DFT results

We ran r²SCAN on CsBaRhO3 in C2/m and found that its shortest Rh–O distance is 1.88 Å, its shortest Ba–O distance is 2.60 Å and its shortest Cs–O distance is 3.10 Å. We ran r²SCAN+U+rVV10 on K2Co2Cl7 in P21 and found that its shortest Co–Cl distance is 2.22 Å and its shortest K–Cl distance is 3.03 Å. When La3Rh3Bi4 in I-43d is calculated with r²SCAN+rVV10, the shortest Rh–Bi distance is 2.80 Å and the shortest La–Rh distance is 3.09 Å. When CrNiPdPt in I-4m2 is calculated with r²SCAN, the shortest Cr–Pd distance is 2.66 Å, the shortest Cr–Pt distance is 2.66 Å and the shortest Ni–Pd distance is 2.66 Å. When K4Na2TeO6 in P21/c is calculated with r²SCAN, the shortest Te–O distance is 1.96 Å, the shortest Na–O distance is 2.23 Å and the shortest K–O distance is 2.65 Å. We ran r²SCAN+rVV10 on Rb5SmO4 in Pmmn and found that its shortest Sm–O distance is 2.22 Å and its shortest Rb–O distance is 2.78 Å. We ran r²SCAN on Mn5Si3 in I4mm and found that its dNN(Mn–Mn) is 2.50 Å and its shortest Mn–Si distance is 2.54 Å. When C10H24N2NiO6 in C2 is calculated with r²SCAN+rVV10, the shortest H–O distance is 0.98 Å, the shortest N–H distance is 1.02 Å, the shortest H–C distance is 1.09 Å, the shortest C–O distance is 1.25 Å and the shortest Ni–O distance is 2.05 Å. When CoAu3Sn6 in P21/c is calculated with r²SCAN, the shortest Co–Sn distance is 2.57 Å and the shortest Au–Sn distance is 2.75 Å. We ran r²SCAN+rVV10 on TlAuH2Cl8 in P-1 and found that its shortest H–Cl distance is 1.34 Å, its shortest Au–Cl distance is 2.30 Å and its shortest Tl–Cl distance is 2.37 Å. When Sr2Rh2GeSi in P4mm is calculated with r²SCAN+rVV10, the shortest Rh–Si distance is 2.36 Å, the shortest Rh–Ge distance is 2.46 Å, the shortest Sr–Ge distance is 3.20 Å and the shortest Sr–Si distance is 3.25 Å. When CsTl2BiF6 in P21/c is calculated with r²SCAN, the shortest Bi–F distance is 2.27 Å, the shortest Tl–F distance is 2.68 Å and the shortest Cs–F distance is 2.91 Å.